NbSSe (P-3m1)
functional: vdW-DF-cx
formation energy from the elements: -1.2 eV atom⁻¹

PbSi7C4 (#156)
functional: AM05
remark: doubtful: it includes the strain energy of another functional's geometry
formation energy from the elements: 0.2 eV atom⁻¹

Cs2NaCl3 (#164)
functional: PBEsol
formation energy from the elements: -1.9 eV atom⁻¹

ordered MgZr0.5Ti0.5O3 (#107)
functional: r2SCAN
formation energy from the elements: -3.0 eV atom⁻¹

B2 cobalt monosilicide
functional: rSCAN
formation energy from the elements: -0.3 eV atom⁻¹
observed: CoSi (FeSi type, P213): formation enthalpy -24 kcal/mol, or -0.52 eV/atom

Sr4Ni6MoO16 (#42)
functional: PBE+U
formation energy from the elements: -1.8 eV atom⁻¹

Si3Ge7C2 (Cm)
functional: PET-OMAD-S (machine-learned potential)
formation energy from the elements: 0.3 eV atom⁻¹

GeGa2Se2Te2 (R-3m)
functional: LDA
formation energy from the elements: -0.1 eV atom⁻¹

RhPt3Al6 (#156)
functional: PET-OMat-S (machine-learned potential)
formation energy from the elements: -1.0 eV atom⁻¹

CoFe (P21/m)
functional: r2SCAN
remark: doubtful: it includes the strain energy of another functional's geometry
formation energy from the elements: -0.1 eV atom⁻¹

CoIrGeSi (#31)
functional: MACE-MPA-0 (machine-learned potential)
formation energy from the elements: -0.4 eV atom⁻¹

Sc2O2Se (#139)
functional: PBE
formation energy from the elements: -2.9 eV atom⁻¹

AuCrTe2 (P-3m1)
functional: PBE
formation energy from the elements: 0.0 eV atom⁻¹

TiNb2CN2 (#107)
functional: PBEsol
remark: doubtful: it includes the strain energy of another functional's geometry
formation energy from the elements: -1.2 eV atom⁻¹

VTaSi2 (#47)
functional: LDA
formation energy from the elements: -0.3 eV atom⁻¹

Gd3Pt8Sn3 (#58)
functional: PBE+U
formation energy from the elements: -0.8 eV atom⁻¹

CdMnSeTe (#8)
functional: PBE
remark: doubtful: it includes the strain energy of another functional's geometry
formation energy from the elements: -0.4 eV atom⁻¹

SnSi5C4Ge2 (P3m1)
functional: rev-vdW-DF2
remark: doubtful: it includes the strain energy of another functional's geometry
formation energy from the elements: 0.3 eV atom⁻¹

Ti2B (#227)
functional: PET-OMAD-S (machine-learned potential)
formation energy from the elements: -0.2 eV atom⁻¹

SrSeS (#9)
functional: MACE-MPA-0 (machine-learned potential)
formation energy from the elements: -1.3 eV atom⁻¹

Mg3SSe2 (#156)
functional: PBE
formation energy from the elements: -1.3 eV atom⁻¹

YZnSn (#74)
functional: RPBE
remark: doubtful: it includes the strain energy of another functional's geometry
formation energy from the elements: -0.4 eV atom⁻¹

ordered Mg0.5Zn0.5O (#156), P3m1 order with 17% unlike pairs
functional: PBE
formation energy from the elements: -2.0 eV atom⁻¹

ZrCo6Ge3Si3 (#187)
functional: MS2
remark: doubtful: it includes the strain energy of another functional's geometry
formation energy from the elements: -0.5 eV atom⁻¹

Cu2CdPbS4 (#99)
functional: rev-vdW-DF2
formation energy from the elements: -0.2 eV atom⁻¹

YLaAl2O6 (#14)
functional: r2SCAN
formation energy from the elements: -3.4 eV atom⁻¹

ordered ZrSe0.5Te1.5 (#156)
functional: LAK
remark: doubtful: it includes the strain energy of another functional's geometry
formation energy from the elements: -0.9 eV atom⁻¹

titanium monosilicide (#65), started as Amm2
functional: PBE
remark: doubtful: it includes the strain energy of another functional's geometry
formation energy from the elements: -0.5 eV atom⁻¹
observed: TiSi (Pnma): formation enthalpy -159 kJ/mol, or -0.824 eV/atom

InGaSb2 (P3m1)
functional: MACE-MPA-0 (machine-learned potential)
formation energy from the elements: -0.1 eV atom⁻¹

FeCo2Pt4 (#166)
functional: PET-OMat-S (machine-learned potential)
formation energy from the elements: -0.1 eV atom⁻¹

hafnium germanate (#7)
functional: r2SCAN
remark: doubtful: it includes the strain energy of another functional's geometry
formation energy from the elements: -2.8 eV atom⁻¹

SnCd2S3 (#139)
functional: r2SCAN
remark: doubtful: it includes the strain energy of another functional's geometry
formation energy from the elements: -0.6 eV atom⁻¹